Relaxed structures from a DFT study of Al on Si's site next to interstitial H in HfSiO4 (I41/amd)

They can include metastable forms and reference structures, such as a clean host or a free molecule. Learned potentials proposed many of the starting structures, and made any amorphous part.

A periodic cell (AlHHf30O120Si29, charge -2), relaxed in DD-r2SCAN (26.9% exact exchange):
181
Lattice="9.8282 3.2761 8.9057 3.2761 -9.8282 -8.9057 -3.2761 9.8282 -8.9057" pbc="T T T"
O -0.035 1.216 -15.903
Si 0.001 0.009 -14.837
O 1.203 -3.276 -14.351
O 1.184 0.023 -13.745
Hf 3.276 -0.009 -13.366
Si 0 3.267 -13.377
O 3.276 2.065 -12.956
O 3.276 -2.066 -12.86
O -0.012 2.071 -12.303
O 0.009 4.481 -12.334
Hf 0.003 0.023 -11.864
Si 3.28 3.27 -11.884
Si 3.273 -3.292 -11.847
O -2.096 6.537 -11.488
O 2.062 0.013 -11.438
O 4.496 0.013 -11.437
O 2.063 -3.302 -10.779
O 4.485 -3.301 -10.779
O 2.078 3.267 -10.812
O 4.489 3.263 -10.814
Si 3.268 -6.549 -10.394
Si 3.278 0.003 -10.389
Hf 6.557 3.275 -10.388
Hf 0.002 3.369 -10.401
O 6.56 -1.208 -9.963
O -0.009 1.229 -9.974
O 6.56 1.21 -9.97
O 0 5.357 -10.045
O 3.245 -7.753 -9.328
O 3.276 -5.346 -9.321
O 3.277 -1.21 -9.325
O 3.28 1.208 -9.316
O 3.289 5.339 -9.328
Hf 3.275 -3.279 -8.897
Si -0.005 0.024 -8.913
Si 6.566 0.002 -8.902
Hf 3.272 3.288 -8.908
Al 0 6.694 -8.876
O 1.202 -3.272 -8.479
O 5.345 -3.28 -8.476
O 1.212 3.294 -8.483
O 5.348 3.274 -8.494
O 7.763 3.274 -8.492
H -0.001 8.276 -8.168
O 5.342 -6.573 -7.855
O 1.206 0.002 -7.852
O 5.347 -0.005 -7.849
O 7.764 0.006 -7.831
O -1.262 6.438 -7.707
O 1.262 6.439 -7.707
Hf 3.274 -6.56 -7.429
Si 6.557 -3.306 -7.412
Hf 3.276 0.008 -7.437
Si 0.001 3.286 -7.421
Si 6.557 3.275 -7.427
Hf 3.227 6.55 -7.387
O 3.273 -4.484 -7.013
O 3.273 -2.064 -7.007
O 3.275 2.075 -7.012
O 9.864 2.08 -6.999
O 3.306 4.479 -6.997
O 6.56 -4.522 -6.361
O 6.561 -2.087 -6.356
O -0.001 2.057 -6.372
O 6.551 2.068 -6.36
O 6.551 4.482 -6.357
O -0.001 4.442 -6.303
O 0.001 8.629 -6.154
Hf 6.551 -6.657 -5.971
Hf 6.563 -0.009 -5.951
Si 3.274 -3.276 -5.94
Si 3.282 3.275 -5.936
Hf 0 6.537 -5.93
Hf 6.544 6.553 -5.944
O 2.066 0.041 -5.559
O 4.489 0.04 -5.56
O 4.482 -6.578 -5.543
O 8.616 0.01 -5.501
O 4.491 6.559 -5.499
O 8.616 6.553 -5.534
O 2.073 6.551 -5.446
O 2.054 -3.283 -4.895
O 4.493 -3.285 -4.897
O 8.617 -3.289 -4.859
O 2.075 3.277 -4.868
O 4.489 3.274 -4.869
O 8.61 3.266 -4.875
O 2.094 9.852 -4.839
Hf 6.544 -3.303 -4.457
Si 3.278 0.028 -4.497
Hf -0.002 3.277 -4.458
Hf 6.556 3.273 -4.456
Si 9.811 0.008 -4.419
Si 3.294 6.557 -4.421
O 6.556 -1.212 -4.054
O -0.013 1.209 -4.051
O 6.562 -5.358 -4.044
O 6.562 1.206 -4.047
O -0.002 5.329 -4.007
O 6.554 5.344 -4.037
O 6.544 7.756 -4.039
O 3.275 -1.2 -3.496
O 9.819 -5.344 -3.387
O 9.802 -1.206 -3.36
O 3.277 1.224 -3.417
O 9.806 1.214 -3.352
O 3.302 5.346 -3.358
O 3.297 7.763 -3.354
Hf 3.277 -3.266 -2.958
Hf 9.82 -3.274 -2.962
Si 6.557 -0.006 -2.985
Hf 3.277 3.279 -2.964
Si 6.553 6.552 -2.968
Hf 3.278 9.832 -2.963
O 5.371 -3.294 -2.585
O 11.888 -3.275 -2.551
O 1.201 3.277 -2.553
O 5.352 3.282 -2.555
O 7.759 3.288 -2.558
O 7.767 -3.269 -2.537
O 5.338 9.845 -2.538
O 1.202 0.017 -1.935
O 5.344 0.014 -1.935
O 7.753 -0.009 -1.904
O 5.348 6.55 -1.897
O 7.757 6.557 -1.902
Si 6.545 -3.277 -1.482
Hf 3.274 -0.001 -1.525
Hf 9.816 0.006 -1.467
Si 6.558 3.287 -1.487
Hf 3.281 6.551 -1.465
Si 6.557 9.829 -1.479
O 3.276 -2.02 -1.302
O 9.826 -4.484 -1.065
O 9.826 -2.069 -1.059
O 3.278 2.103 -1.125
O 9.818 2.078 -1.057
O 3.277 4.494 -1.051
O 6.506 -2.068 -0.416
O 6.581 2.081 -0.422
O 6.55 4.492 -0.417
O 6.537 8.618 -0.418
O 6.595 11.039 -0.415
Si 9.817 -3.277 0.006
Hf 0.033 0.008 -0.006
Hf 6.516 0.009 -0.009
Si 3.277 3.26 -0.012
Hf 6.559 6.564 0.004
O 8.614 -0.004 0.416
O 2.031 0.18 0.381
O 4.52 0.18 0.382
O 4.484 6.54 0.418
O 8.616 6.57 0.425
O 8.617 -3.275 1.073
O 11.031 -3.274 1.066
O 4.486 3.254 1.054
O 8.62 3.289 1.069
Si 3.276 -0.215 1.408
Si 9.817 0.001 1.486
Hf 6.551 3.272 1.48
Hf 6.602 9.824 1.522
O 6.52 -1.194 1.908
O 6.589 1.221 1.913
O 6.551 5.337 1.906
O 6.521 7.747 1.913
O 3.277 1.117 2.513
O 9.819 1.212 2.546
O 9.82 -1.207 2.551
Si 6.554 0.011 2.976
Hf 9.825 3.28 2.955
Si 6.543 6.542 2.975
O 5.344 3.258 3.379
O 7.757 3.287 3.386
O 7.769 -0.01 4.038
O 7.75 6.547 4.043
Hf 9.833 -0.001 4.457
Si 6.548 3.277 4.45
O 9.822 2.073 4.853
O 6.563 2.074 5.522
Si 9.818 3.278 5.922
O 8.616 3.274 6.993

A periodic cell (AlHHf30O120Si29), relaxed in r2SCAN:
181
Lattice="9.8719 3.2906 8.956 3.2906 -9.8719 -8.956 -3.2906 9.8719 -8.956" pbc="T T T"
O 0.007 1.197 -16.017
O 1.218 -3.305 -14.523
O 1.219 -0.01 -13.859
Si 0.003 3.271 -13.457
Hf 3.292 0.007 -13.426
O 3.3 -2.075 -12.998
O 3.296 2.075 -13.021
O 0.003 2.061 -12.377
O -0.001 4.494 -12.411
Si 3.3 -3.293 -11.925
Si 3.293 3.29 -11.944
O 2.075 -0.001 -11.529
O 4.504 0.004 -11.52
O -2.087 6.593 -11.524
O 2.081 -3.295 -10.858
O 4.516 -3.294 -10.855
O 2.081 3.278 -10.872
O 4.506 3.294 -10.867
Hf 0.001 3.301 -10.484
Hf 6.573 3.295 -10.451
Si 3.294 -6.579 -10.45
Si 3.285 0.001 -10.448
O -0.011 5.304 -10.132
O 6.568 -1.214 -10.021
O -0.006 1.207 -10.041
O 6.572 1.218 -10.029
O 3.299 -7.796 -9.375
O 3.294 -5.367 -9.372
O 3.283 -1.216 -9.375
O 3.282 1.216 -9.374
O 3.28 5.368 -9.368
Si 6.546 0.004 -8.958
Hf 3.281 3.296 -8.955
Al 0.125 6.564 -9.003
Hf 3.291 -3.291 -8.947
O 1.215 -3.29 -8.537
O 5.369 -3.292 -8.531
O 1.213 3.305 -8.536
O 5.362 3.29 -8.542
O 7.79 3.291 -8.539
H -1.357 7.842 -7.989
O 5.369 -6.582 -7.881
O 1.203 0 -7.887
O 5.342 0.005 -7.88
O 7.756 -0.001 -7.871
O -1.268 6.868 -7.9
O 1.256 6.552 -7.73
Hf 3.295 -6.584 -7.468
Si 6.584 -3.287 -7.458
Hf 3.271 0.005 -7.471
Si -0.008 3.304 -7.471
Si 6.573 3.29 -7.464
Hf 3.288 6.58 -7.428
O 3.29 -4.507 -7.046
O 3.286 -2.074 -7.046
O 3.281 2.08 -7.049
O 9.855 2.056 -7.039
O 3.308 4.506 -7.037
O 6.587 -4.503 -6.387
O 6.58 -2.07 -6.386
O 0.001 2.095 -6.386
O 6.578 2.073 -6.39
O -0.06 4.538 -6.412
O 6.578 4.502 -6.387
O 0.029 8.667 -6.365
Hf 6.584 -6.576 -5.974
Si 3.289 -3.29 -5.969
Hf 6.551 0.001 -5.958
Si 3.289 3.29 -5.967
Si 9.871 3.282 -5.973
Hf 6.589 6.582 -5.979
Hf 0.064 6.591 -5.918
O 4.51 -6.604 -5.573
O 2.062 0.022 -5.574
O 4.493 0.02 -5.567
O 8.66 6.553 -5.576
O 8.649 -0.015 -5.545
O 2.1 6.582 -5.473
O 4.524 6.583 -5.539
O 2.069 -3.291 -4.902
O 4.51 -3.29 -4.905
O 8.655 -3.29 -4.894
O 2.068 3.311 -4.899
O 4.502 3.28 -4.889
O 8.656 3.288 -4.899
O 2.08 9.873 -4.886
Hf 6.576 -3.293 -4.473
Si 3.274 0.015 -4.499
Si 9.887 -0.007 -4.481
Hf -0.005 3.29 -4.478
Hf 6.579 3.292 -4.479
Si 3.335 6.58 -4.439
O 6.585 -5.37 -4.067
O 6.572 -1.212 -4.062
O 0.001 1.22 -4.061
O 6.585 1.213 -4.067
O 6.577 5.363 -4.061
O 6.589 7.794 -4.063
O 0.011 5.366 -4.049
O 3.278 -1.21 -3.455
O 9.867 -5.365 -3.403
O 9.88 -1.218 -3.402
O 3.278 1.221 -3.415
O 9.879 1.21 -3.408
O 3.33 5.362 -3.373
O 3.325 7.798 -3.373
Hf 3.291 -3.297 -2.983
Hf 9.872 -3.291 -2.983
Si -0.002 0.004 -2.985
Si 6.587 0.002 -2.986
Hf 3.291 3.285 -2.975
Hf 9.869 3.287 -2.986
Si 6.582 6.58 -2.989
Hf 3.293 9.874 -2.98
O 5.384 -3.305 -2.583
O 7.804 -3.286 -2.56
O 11.95 -3.292 -2.568
O 1.216 3.294 -2.57
O 5.366 3.279 -2.565
O 7.793 3.284 -2.572
O 5.361 9.862 -2.557
O 1.206 0.002 -1.901
O 5.375 0.019 -1.916
O 7.802 -0.007 -1.912
O 5.374 6.589 -1.901
O 7.793 6.568 -1.915
Si 6.584 -3.291 -1.489
Hf 3.3 -0.034 -1.533
Hf 9.874 -0.003 -1.492
Si 6.582 3.283 -1.493
Hf 3.3 6.578 -1.475
Si 6.579 9.874 -1.485
O 3.355 -2.037 -1.191
O 9.873 -4.505 -1.077
O 9.877 -2.076 -1.077
O 3.275 2.062 -1.066
O 9.865 2.069 -1.078
O 3.297 4.5 -1.067
O 6.563 -2.077 -0.412
O 6.589 2.072 -0.413
O 6.577 4.5 -0.419
O 6.595 8.667 -0.392
O 6.54 11.09 -0.409
Hf 13.142 -6.575 -0.006
Si 9.874 -3.29 -0.001
Hf 6.584 -0.004 0.001
Si 3.292 3.28 0
Si 9.862 3.29 -0.008
Hf 6.59 6.57 -0.008
O 4.513 0.01 0.415
O 8.658 -0.003 0.417
O 4.51 6.59 0.424
O 8.65 6.582 0.411
O 2.073 -0.126 0.451
O 8.665 -3.289 1.076
O 11.094 -3.294 1.067
O 4.507 3.285 1.077
O 8.652 3.295 1.075
Si 3.316 0.005 1.5
Si 9.871 0.002 1.495
Hf 6.579 3.286 1.493
Hf 6.474 9.843 1.52
O 6.588 -1.212 1.921
O 6.584 1.215 1.915
O 6.579 5.364 1.908
O 6.588 7.792 1.916
O 9.874 -1.213 2.569
O 3.289 1.222 2.562
O 9.866 1.219 2.568
Si 6.586 0.003 2.993
Hf 9.864 3.296 2.978
Si 6.581 6.571 2.99
O 5.367 3.288 3.402
O 7.794 3.297 3.403
O 7.799 0.004 4.07
O 7.794 6.573 4.065
Hf 9.876 0.002 4.483
Si 6.58 3.291 4.479
O 9.867 2.082 4.893
O 6.583 2.078 5.556
O 8.651 3.3 7.044

A periodic cell (AlHHf30O120Si29, charge -2), relaxed in r2SCAN:
181
Lattice="9.8719 3.2906 8.956 3.2906 -9.8719 -8.956 -3.2906 9.8719 -8.956" pbc="T T T"
O -0.034 1.224 -15.994
Si 0.001 0.009 -14.921
O 1.211 -3.291 -14.433
O 1.192 0.023 -13.821
Si 0 3.281 -13.452
Hf 3.291 -0.01 -13.441
O 3.291 2.072 -13.032
O 3.291 -2.073 -12.934
O -0.012 2.078 -12.371
O 0.009 4.503 -12.4
Si 3.295 3.285 -11.952
Si 3.288 -3.307 -11.913
Hf 0.004 0.024 -11.93
O -2.102 6.566 -11.554
O 2.07 0.012 -11.504
O 4.518 0.013 -11.503
O 2.085 3.281 -10.871
O 4.511 3.277 -10.873
O 2.07 -3.317 -10.838
O 4.507 -3.316 -10.839
Si 3.282 -6.578 -10.452
Hf 0.003 3.385 -10.46
Si 3.293 0.003 -10.447
Hf 6.586 3.29 -10.447
O 0 5.38 -10.102
O 6.589 -1.215 -10.021
O -0.009 1.236 -10.033
O 6.589 1.217 -10.028
O 3.258 -7.789 -9.379
O 3.291 -5.368 -9.372
O 3.291 -1.217 -9.376
O 3.294 1.216 -9.367
O 3.302 5.36 -9.379
Si -0.005 0.024 -8.964
Si 6.595 0.002 -8.952
Hf 3.287 3.302 -8.958
Hf 3.29 -3.294 -8.947
Al 0 6.724 -8.925
O 1.21 -3.287 -8.528
O 5.367 -3.294 -8.526
O 1.219 3.31 -8.533
O 5.37 3.288 -8.544
O 7.8 3.288 -8.542
H -0.002 8.31 -8.214
O 5.364 -6.604 -7.898
O 1.213 0.002 -7.894
O 5.369 -0.005 -7.892
O 7.8 0.007 -7.873
O -1.269 6.465 -7.748
O 1.269 6.466 -7.749
Hf 3.288 -6.589 -7.471
Si 6.586 -3.32 -7.454
Hf 3.291 0.008 -7.479
Si 0.001 3.3 -7.463
Si 6.586 3.289 -7.469
Hf 3.241 6.579 -7.428
O 3.288 -4.505 -7.054
O 3.289 2.082 -7.054
O 3.288 -2.071 -7.048
O 9.909 2.087 -7.04
O 3.322 4.501 -7.038
O 6.589 -4.544 -6.395
O 6.59 -2.094 -6.391
O -0.001 2.064 -6.406
O 6.58 2.075 -6.394
O 6.58 4.504 -6.391
O 0 4.464 -6.337
O 0.001 8.665 -6.187
Hf 6.58 -6.688 -6.005
Si 3.288 -3.291 -5.974
Hf 6.592 -0.009 -5.985
Si 3.297 3.289 -5.969
Hf 0 6.565 -5.96
Hf 6.573 6.582 -5.978
O 4.504 -6.606 -5.576
O 2.073 0.041 -5.593
O 4.511 0.04 -5.594
O 8.652 6.583 -5.567
O 8.653 0.01 -5.534
O 2.08 6.58 -5.479
O 4.512 6.589 -5.532
O 2.062 -3.297 -4.92
O 4.515 -3.3 -4.922
O 8.653 -3.303 -4.884
O 2.082 3.291 -4.893
O 4.511 3.288 -4.894
O 8.647 3.281 -4.901
O 2.1 9.896 -4.865
Hf 6.573 -3.318 -4.482
Si 3.293 0.028 -4.524
Hf -0.002 3.291 -4.484
Hf 6.585 3.288 -4.481
Si 9.854 0.009 -4.443
Si 3.309 6.586 -4.446
O 6.591 -5.379 -4.068
O 6.585 -1.219 -4.079
O -0.014 1.217 -4.076
O 6.591 1.214 -4.072
O 6.583 5.366 -4.062
O 6.574 7.793 -4.063
O -0.002 5.351 -4.032
O 3.289 -1.207 -3.514
O 9.862 -5.366 -3.404
O 9.846 -1.214 -3.378
O 3.292 1.231 -3.435
O 9.849 1.222 -3.369
O 3.317 5.368 -3.375
O 3.312 7.799 -3.371
Hf 3.291 -3.28 -2.976
Hf 9.863 -3.288 -2.979
Si 6.587 -0.006 -3.002
Hf 3.292 3.294 -2.98
Si 6.582 6.581 -2.985
Hf 3.292 9.876 -2.98
O 5.392 -3.308 -2.601
O 7.803 -3.283 -2.553
O 11.939 -3.289 -2.568
O 1.208 3.292 -2.569
O 5.373 3.297 -2.571
O 7.796 3.302 -2.575
O 5.36 9.888 -2.555
O 1.209 0.018 -1.946
O 5.366 0.015 -1.946
O 7.79 -0.009 -1.913
O 5.37 6.579 -1.906
O 7.794 6.586 -1.911
Si 6.573 -3.292 -1.49
Hf 3.289 -0.001 -1.538
Hf 9.859 0.006 -1.475
Si 6.587 3.302 -1.495
Hf 3.295 6.581 -1.473
Si 6.587 9.873 -1.488
O 3.29 -2.027 -1.31
O 9.87 -4.506 -1.073
O 9.87 -2.076 -1.067
O 3.293 2.111 -1.133
O 9.862 2.085 -1.065
O 3.292 4.517 -1.058
O 6.533 -2.075 -0.416
O 6.612 2.089 -0.422
O 6.579 4.514 -0.418
O 6.567 8.654 -0.419
O 6.626 11.09 -0.416
Si 9.861 -3.292 0.006
Hf 0.034 0.008 -0.007
Hf 6.544 0.009 -0.009
Si 3.291 3.274 -0.012
Hf 6.588 6.594 0.004
O 8.65 -0.005 0.417
O 2.038 0.181 0.38
O 4.543 0.181 0.382
O 4.506 6.569 0.419
O 8.653 6.601 0.426
O 8.653 -3.289 1.081
O 11.082 -3.288 1.074
O 4.508 3.267 1.062
O 8.657 3.304 1.077
Si 3.29 -0.217 1.414
Si 9.86 0.001 1.494
Hf 6.58 3.286 1.489
Hf 6.632 9.868 1.532
O 6.547 -1.201 1.917
O 6.618 1.228 1.922
O 6.58 5.359 1.915
O 6.549 7.784 1.923
O 3.291 1.124 2.528
O 9.864 -1.215 2.567
O 9.863 1.219 2.562
Si 6.583 0.011 2.992
Hf 9.868 3.295 2.971
Si 6.572 6.571 2.992
O 5.366 3.273 3.396
O 7.793 3.302 3.403
O 7.806 -0.01 4.063
O 7.787 6.576 4.068
Hf 9.877 -0.001 4.482
Si 6.576 3.291 4.475
O 9.866 2.08 4.878
O 6.592 2.081 5.555
Si 9.861 3.293 5.955
O 8.652 3.289 7.035

A periodic cell (AlHHf30O120Si29, charge +1, net moment 1 μB), relaxed in HSEsol:
181
Lattice="9.8199 3.2733 8.8908 3.2733 -9.8199 -8.8908 -3.2733 9.8199 -8.8908" pbc="T T T"
O 0.024 1.179 -15.914
Si 0.004 -0.016 -14.821
O 1.213 -3.288 -14.434
O 1.215 -0.02 -13.754
Si 0.006 3.219 -13.375
Hf 3.274 0.011 -13.323
O 3.283 -2.064 -12.904
O 3.281 2.074 -12.939
O 0.006 2.031 -12.283
O 0 4.444 -12.342
Si 3.271 3.277 -11.858
Si 3.284 -3.275 -11.834
O 2.066 -0.001 -11.45
O 4.479 0.009 -11.438
O -2.047 6.602 -11.415
O 2.072 -3.283 -10.774
O 4.494 -3.274 -10.771
O 2.065 3.256 -10.788
O 4.477 3.281 -10.784
Si 3.277 -6.547 -10.378
Si 3.267 0.001 -10.369
Hf -0.001 3.24 -10.413
Hf 6.536 3.279 -10.377
O -0.036 5.26 -10.107
O 6.533 -1.197 -9.95
O -0.003 1.184 -9.968
O 6.542 1.215 -9.959
O 3.295 -7.761 -9.309
O 3.277 -5.344 -9.304
O 3.266 -1.209 -9.299
O 3.261 1.208 -9.296
O 3.25 5.343 -9.294
Hf 3.276 -3.276 -8.888
Si 6.509 0.011 -8.888
Hf 3.266 3.276 -8.89
Hf 9.786 3.275 -8.894
Al 0.124 6.382 -8.88
O 1.21 -3.28 -8.481
O 5.343 -3.272 -8.473
O 1.201 3.299 -8.483
O 5.333 3.27 -8.486
O 7.745 3.275 -8.48
H -1.325 7.824 -7.965
O -1.262 6.844 -7.876
O 5.344 -6.533 -7.823
O 1.196 -0.008 -7.817
O 5.314 0.01 -7.81
O 7.713 0 -7.806
O 1.261 6.498 -7.657
Hf 3.279 -6.557 -7.424
Si 6.551 -3.267 -7.404
Hf 3.254 0.002 -7.41
Si -0.009 3.28 -7.415
Si 6.534 3.272 -7.408
Hf 3.289 6.548 -7.364
O 3.277 -4.493 -7.004
O 3.272 -2.07 -7.001
O 9.812 2.042 -6.998
O 3.258 2.067 -6.997
O 3.297 4.481 -6.993
O -0.068 4.518 -6.37
O 6.556 -4.475 -6.333
O 6.544 -2.062 -6.329
O 0.005 2.083 -6.331
O 6.539 2.064 -6.336
O 6.541 4.477 -6.336
O 0.039 8.613 -6.318
Hf 6.549 -6.541 -5.933
Si 3.274 -3.283 -5.94
Hf 6.515 0.004 -5.912
Si 3.272 3.274 -5.926
Hf 6.561 6.544 -5.936
Hf 0.067 6.556 -5.853
O 8.619 6.494 -5.551
O 4.488 -6.591 -5.547
O 2.054 0.003 -5.521
O 4.466 0.001 -5.515
O 8.604 -0.017 -5.509
O 4.506 6.562 -5.502
O 2.096 6.557 -5.434
O 2.062 -3.288 -4.868
O 4.481 -3.287 -4.861
O 8.609 -3.272 -4.856
O 2.059 3.305 -4.859
O 8.614 3.265 -4.863
O 4.475 3.268 -4.847
O 2.067 9.831 -4.842
Hf 6.551 -3.266 -4.452
Si 9.837 -0.014 -4.454
Si 3.257 -0.006 -4.448
Hf -0.008 3.27 -4.443
Hf 6.546 3.275 -4.446
Si 3.324 6.563 -4.406
O 6.521 -5.326 -4.03
O 6.535 -1.209 -4.034
O 0.009 1.21 -4.032
O 6.543 1.204 -4.036
O 0.015 5.34 -4.023
O 6.539 5.34 -4.04
O 6.577 7.76 -4.033
O 9.812 -5.336 -3.373
O 3.258 -1.206 -3.373
O 9.829 -1.217 -3.377
O 3.263 1.217 -3.38
O 9.831 1.192 -3.381
O 3.319 5.351 -3.346
O 3.312 7.77 -3.341
Hf 3.255 -3.344 -3.029
Hf 9.814 -3.277 -2.96
Si 0.002 0 -2.962
Si 6.551 -0.002 -2.963
Hf 3.274 3.302 -2.973
Hf 9.819 3.25 -2.965
Si 6.55 6.546 -2.968
Hf 3.274 9.831 -2.953
O 7.725 -3.273 -2.558
O 11.886 -3.279 -2.556
O 1.21 3.276 -2.56
O 5.334 3.263 -2.551
O 7.751 3.265 -2.561
O 5.349 9.803 -2.553
O 5.289 -3.218 -2.498
O 1.212 -0.013 -1.88
O 5.335 -0.003 -1.896
O 7.753 -0.008 -1.889
O 7.755 6.523 -1.899
O 5.351 6.562 -1.883
Si 6.539 -3.263 -1.462
Hf 9.825 -0.01 -1.484
Hf 3.285 0.088 -1.525
Si 6.547 3.267 -1.484
Hf 3.286 6.561 -1.463
Si 6.545 9.824 -1.472
O 9.812 -4.481 -1.078
O 3.384 -2.053 -1.127
O 9.811 -2.071 -1.079
O 9.815 2.049 -1.074
O 3.253 2.082 -1.064
O 3.284 4.493 -1.072
O 6.535 -2.061 -0.386
O 6.547 2.061 -0.41
O 6.545 4.474 -0.411
O 6.571 8.622 -0.389
O 6.496 11.03 -0.4
Si 9.821 -3.276 -0.003
Hf 6.563 0.003 0.01
Si 3.278 3.298 0.005
Si 9.812 3.257 -0.002
Hf 6.554 6.533 -0.009
O 2.084 -0.185 0.417
O 4.483 0.022 0.389
O 8.617 -0.003 0.411
O 8.609 6.546 0.399
O 4.487 6.561 0.416
O 8.623 -3.275 1.076
O 11.036 -3.28 1.057
O 4.484 3.277 1.072
O 8.608 3.269 1.074
Si 3.306 -0.008 1.487
Si 9.825 -0.002 1.483
Hf 6.548 3.273 1.482
Hf 6.438 9.791 1.505
O 6.545 -1.199 1.905
O 6.545 1.211 1.895
O 6.546 5.338 1.888
O 6.556 7.75 1.895
O 3.26 1.21 2.534
O 9.822 -1.208 2.557
O 9.818 1.206 2.558
Si 6.546 0.009 2.974
Hf 9.813 3.275 2.961
Si 6.548 6.538 2.966
O 5.338 3.275 3.374
O 7.753 3.28 3.374
O 7.754 0.009 4.044
O 7.75 6.537 4.043
Hf 9.811 0.004 4.441
Si 6.545 3.276 4.446
O 9.816 2.068 4.856
O 6.552 2.072 5.522
O 8.614 3.284 7.002

A periodic cell (AlHHf30O120Si29), relaxed in HSEsol:
181
Lattice="9.8199 3.2733 8.8908 3.2733 -9.8199 -8.8908 -3.2733 9.8199 -8.8908" pbc="T T T"
O 0.009 1.19 -15.905
O 1.21 -3.289 -14.425
O 1.211 -0.011 -13.753
Si 0.003 3.253 -13.359
Hf 3.275 0.007 -13.327
O 3.282 -2.064 -12.906
O 3.279 2.066 -12.932
O 0.004 2.05 -12.282
O -0.001 4.469 -12.316
Si 3.276 3.272 -11.857
Si 3.282 -3.276 -11.837
O 2.065 -0.001 -11.449
O 4.48 0.004 -11.44
O -2.078 6.56 -11.447
O 2.071 -3.278 -10.773
O 4.491 -3.277 -10.771
O 2.071 3.261 -10.787
O 4.481 3.277 -10.783
Si 3.276 -6.545 -10.374
Si 3.268 0.001 -10.372
Hf 0.001 3.283 -10.407
Hf 6.539 3.277 -10.375
O -0.016 5.278 -10.063
O 6.534 -1.207 -9.953
O -0.005 1.199 -9.972
O 6.539 1.211 -9.961
O 3.282 -7.755 -9.302
O 3.276 -5.34 -9.299
O 3.266 -1.208 -9.302
O 3.265 1.208 -9.3
O 3.262 5.341 -9.294
Hf 3.274 -3.274 -8.882
Si 6.514 0.004 -8.893
Hf 3.264 3.279 -8.89
Al 0.122 6.53 -8.936
O 1.207 -3.272 -8.48
O 5.342 -3.275 -8.474
O 1.205 3.289 -8.479
O 5.334 3.272 -8.484
O 7.747 3.273 -8.482
H -1.349 7.828 -7.947
O 5.341 -6.547 -7.819
O 1.195 -0.001 -7.825
O 5.316 0.005 -7.818
O 7.716 -0.001 -7.809
O -1.26 6.852 -7.839
O 1.246 6.513 -7.667
Hf 3.277 -6.549 -7.414
Si 6.549 -3.27 -7.403
Hf 3.255 0.005 -7.417
Si -0.008 3.287 -7.416
Si 6.538 3.272 -7.409
Hf 3.27 6.545 -7.375
O 3.273 -4.482 -7
O 3.269 -2.065 -7
O 9.802 2.047 -6.993
O 3.263 2.07 -7.002
O 3.291 4.48 -6.991
O -0.062 4.512 -6.359
O 6.554 -4.479 -6.335
O 6.546 -2.061 -6.334
O 0.002 2.085 -6.335
O 6.543 2.063 -6.338
O 6.543 4.478 -6.336
O 0.034 8.623 -6.311
Hf 6.549 -6.541 -5.931
Si 3.272 -3.273 -5.926
Hf 6.518 0.001 -5.916
Si 3.272 3.273 -5.924
Si 9.819 3.265 -5.929
Hf 6.554 6.548 -5.935
Hf 0.061 6.558 -5.875
O 4.485 -6.569 -5.537
O 2.053 0.022 -5.538
O 4.468 0.021 -5.532
O 8.604 -0.015 -5.509
O 4.499 6.548 -5.504
O 8.616 6.517 -5.54
O 2.09 6.547 -5.438
O 2.059 -3.274 -4.862
O 4.486 -3.274 -4.865
O 8.611 -3.272 -4.853
O 2.059 3.293 -4.858
O 8.612 3.271 -4.858
O 4.477 3.262 -4.848
O 2.07 9.823 -4.845
Si 3.258 0.015 -4.466
Hf 6.542 -3.275 -4.44
Si 9.834 -0.008 -4.449
Hf -0.005 3.274 -4.446
Hf 6.544 3.274 -4.446
Si 3.317 6.546 -4.407
O 6.55 -5.343 -4.042
O 6.537 -1.205 -4.037
O 0.002 1.213 -4.036
O 6.551 1.206 -4.041
O 0.011 5.339 -4.024
O 6.541 5.336 -4.037
O 6.555 7.752 -4.039
O 9.815 -5.339 -3.373
O 3.26 -1.203 -3.426
O 9.829 -1.211 -3.373
O 3.261 1.213 -3.384
O 9.828 1.202 -3.379
O 3.313 5.335 -3.344
O 3.308 7.756 -3.343
Hf 3.274 -3.28 -2.963
Hf 9.819 -3.274 -2.961
Si -0.001 0.004 -2.963
Si 6.553 0.002 -2.965
Hf 3.273 3.268 -2.954
Hf 9.817 3.269 -2.964
Si 6.547 6.545 -2.967
Hf 3.276 9.822 -2.958
O 5.356 -3.289 -2.569
O 11.888 -3.275 -2.554
O 1.208 3.277 -2.556
O 5.338 3.261 -2.551
O 7.751 3.267 -2.558
O 7.761 -3.268 -2.546
O 5.334 9.809 -2.543
O 1.198 0.003 -1.88
O 5.348 0.019 -1.896
O 7.76 -0.008 -1.893
O 7.75 6.532 -1.896
O 5.347 6.555 -1.882
Si 6.548 -3.274 -1.478
Hf 3.283 -0.035 -1.522
Hf 9.823 -0.003 -1.481
Si 6.547 3.266 -1.482
Hf 3.283 6.543 -1.464
Si 6.545 9.822 -1.475
O 3.34 -2.029 -1.188
O 9.821 -4.481 -1.074
O 9.824 -2.067 -1.073
O 3.255 2.05 -1.062
O 9.812 2.059 -1.075
O 3.28 4.474 -1.065
O 6.526 -2.068 -0.403
O 6.555 2.062 -0.405
O 6.542 4.475 -0.41
O 6.563 8.623 -0.385
O 6.505 11.03 -0.401
Hf 13.072 -6.541 -0.006
Si 9.821 -3.273 -0.001
Hf 6.549 -0.004 0.001
Si 3.274 3.262 0
Si 9.81 3.272 -0.008
Hf 6.555 6.536 -0.008
O 2.062 -0.146 0.448
O 4.486 0.012 0.406
O 8.614 -0.003 0.409
O 8.606 6.547 0.403
O 4.486 6.555 0.416
O 8.619 -3.272 1.074
O 11.033 -3.277 1.064
O 4.482 3.267 1.074
O 8.607 3.278 1.072
Si 3.3 0.003 1.49
Si 9.819 0.002 1.484
Hf 6.544 3.269 1.482
Hf 6.446 9.793 1.507
O 6.552 -1.205 1.902
O 6.549 1.208 1.896
O 6.544 5.337 1.889
O 6.555 7.75 1.896
O 3.268 1.214 2.547
O 9.822 -1.206 2.555
O 9.814 1.212 2.554
Si 6.551 0.003 2.972
Hf 9.812 3.279 2.957
Si 6.546 6.537 2.968
O 5.34 3.27 3.373
O 7.752 3.279 3.374
O 7.756 0.003 4.045
O 7.752 6.537 4.041
Si 6.545 3.274 4.446
Hf 9.824 0.002 4.45
O 9.816 2.073 4.853
O 6.549 2.068 5.521
O 8.607 3.283 6.998
